Sr on Zn's site in wurtzite ZnO [P63mc] (neutral) was studied in DFT (r2SCAN), where its Sr off-site displacement Δr equals 0.03 Å.